Computed values

* SiH4 adsorbed on Si-terminated NiSi2(111): detailed balance with unit sticking on r2SCAN+rVV10//rev-vdW-DF2 (remark: the same calculation in rev-vdW-DF2 missed its lab check on binding energies) desorption rate constant at 200 °C, log10(k/s⁻¹) 12.0, desorption rate constant at 300 °C, log10(k/s⁻¹) 12.2, desorption rate constant at 400 °C, log10(k/s⁻¹) 12.3
* Al(N,N'-dimethylacetamidinate)(C$_2$H$_5$)$_2$ fragment on Al/Ni-terminated NiAl(110), Me-amd: N,N'-dimethylacetamidinate: detailed balance with unit sticking on rev-vdW-DF2 (remark: this method missed its lab check on binding energies) desorption rate constant at 200 °C, log10(k/s⁻¹) 6.8, desorption rate constant at 300 °C, log10(k/s⁻¹) 9.3, desorption rate constant at 400 °C, log10(k/s⁻¹) 11.1